DFT results

PBEsol predicts that ordered Al0.5Ga0.5As [Cm] has a volumetric mass density of 4.486 g/cm³, an avg. NN distance rNN of 2.454 Å, a unit-cell edge length a of 17.45 Å, a cell parameter along the b axis of 4.015 Å, a cell parameter along the c axis of 8.031 Å and a ∠(a, c) of the conventional cell of 103.3 deg.